{"compound": "trigonal AgPt", "space_group": "P3̄m1", "method": "HSE06", "computed energy band gap [eV]": 0.0}
{"compound": "NiSe", "space_group": "P42/mmc", "method": "r²SCAN+rVV10", "computed energy band gap [eV]": 0.0}